Computed values

Task: estimate the r2SCAN+rVV10 result for a free-standing (-111) film of 6 cation layers cut from monoclinic (P21/c) Hf0.5Zr0.5O2 (Hf and Zr in alternate planes, bare, doped with 1 Be for Hf and 1 O vacancy per 44 Å² cell, dopants in the second cation layer) (remark: not checked against measurements; includes a move of the O vacancy to the surface).
Answer: solution energy (taking up wurtzite BeO and giving off monoclinic HfO2) 2.577 eV per Be and change on doping in the vacuum-level step (face near the dopants minus far face) -0.27 eV

Task: estimate the one-shot HSE06 on r2SCAN+rVV10 orbitals and geometries result for an unsupported (001) nanosheet comprising 6 cationic layers of m-ZrO2 (P21/c) (2×1 cell, bare, doped with 1 Be for Zr and 1 O vacancy per 54 Å² cell, dopants in the middle layers) (remark: not checked against measurements; the doped film is only metastable).
Answer: solution energy (taking up wurtzite BeO and giving off monoclinic ZrO2) 2.441 eV per Be

Task: estimate the r2SCAN+rVV10 result for a free-standing rock-salt (Fm-3m) MgO(100) slab with 7 cation layers (3×3 cell, bare, doped with 1 Be for Mg per 79 Å² cell, dopants in the outermost cation layer) (remark: not checked against measurements).
Answer: solution energy (taking up wurtzite BeO and giving off rock-salt MgO) 1.532 eV per Be and change on doping in the vacuum-level step (face near the dopants minus far face) 0.27 eV